Simulation summary

orthorhombic Ti2V10Ga3Sb (Pmmm) by r²SCAN → compression modulus 126 GPa
monoclinic In3O4 (C2/c) by r²SCAN → enthalpy of formation -1.72 eV atom⁻¹
orthorhombic LiTl2CuSiTe4 (C222) by r²SCAN+rVV10 → volume 28.0 Å3/atom
trigonal Cr3O8 (P-3), double counting: following, bands: r2scan, kelvin: 600 by r²SCAN+DMFT at 600 K, paramagnetic → DMFT band gap in the paramagnetic phase 0.0 eV, largest long-lived local moment along one axis in paramagnetic DMFT 1.83 Bohr magnetons, largest equal-time local moment along one axis in DMFT 2.25 Bohr magnetons
orthorhombic (ClO2F)(ClO3F) (P212121) by r²SCAN+rVV10 → calculated minimum vertical gap between the valence and conduction bands 4.26 eV
monoclinic MnFe5B3 (C2/m) by r²SCAN → largest atomic magnetic moment 2.95 Bohr magnetons, μ_0M_s 1.95 T, absolute spin polarisation at the Fermi level 36 %, FM stabilisation energy against the most favourable competing order 18 meV per magnetic atom
Bi2FeMoO7 (P41) by HSE06 → calculated minimum vertical gap between the valence and conduction bands 0.98 eV
Mn2FeAl3 (P-3m1) by PBEsol → crystal density 5.62 g/cm³, DOS at the Fermi level 0.76 per eV per atom
β-LiAsSe2, (310) slab by r²SCAN+rVV10 → surface energy σ 0.34 J/m²
monoclinic BiInNbTe5 (P21/m) by r²SCAN+rVV10 → volume 32.5 Å3/atom
trigonal YCuTe2 (P3m1) by r²SCAN → net magnetization 0.00 Bohr magnetons per atom
β-lithium phosphate by G₀W₀@r²SCAN → calculated direct–fundamental quasiparticle gap difference (G₀W₀, electron–hole interaction neglected) 0.13 eV
tetragonal Sc7HfO4N4 (P4/mmm) by r²SCAN → modulus of rigidity (G) 154 GPa, elastic modulus (E) 373 GPa
orthorhombic ThCo3 (Cmcm) by r²SCAN → net magnetization 0.00 Bohr magnetons per atom
hexagonal TiCrB4 (P6/mmm) by r²SCAN → enthalpy of formation -0.72 eV atom⁻¹
SrScAlTiO6 (P21) by r²SCAN → net magnetization 0.00 Bohr magnetons per atom
Y2CoVN4 (P21/m) by r²SCAN → largest atomic magnetic moment 1.73 Bohr magnetons, μ_0M_s 0.00 T, FM stabilisation energy against the most favourable competing order -5 meV per magnetic atom
monoclinic GdSc3O6 (Pc) by r²SCAN → enthalpy of formation -3.79 eV atom⁻¹
monoclinic BaZrSnO5 (C2/m) by r²SCAN → crystal density 6.37 g/cm³, energy relative to the most stable decomposition products 86 meV atom⁻¹, cohesion energy 6.02 eV atom⁻¹
triclinic K8SrCdW4ReO20(AsO4) (P1) by HSE06 → calculated minimum vertical gap between the valence and conduction bands 4.22 eV, crystal density 4.03 g/cm³, energy relative to the most stable decomposition products 24 meV atom⁻¹
tetragonal LiGa2AsSe2 (I-4m2), light: 520, lifetime: 1, gap: HSE06, bands: semilocal by HSE06, with r²SCAN's spin-orbit correction → calculated cell absorber E_g 1.70 eV
rhombohedral Ti2B2N (R-3m) by r²SCAN → volume 8.9 Å3/atom
orthorhombic BaY2Te4 (Pnma), gap: HSE06, wavelength: 589, thickness: 500 by r²SCAN with independent particles and HSE06's gap, at long wavelengths → independent-particle refractive index in the long-wavelength limit 2.71, long-wavelength birefringence in the independent-particle approximation 0.058
Heusler ScPt2Sn, (331) slab by r²SCAN → workfunction 4.34 eV